Simulation summary

[r2SCAN+rVV10] ScAl7N8(001) slab [Cm]: surface energy γ = 2.2 J/m^2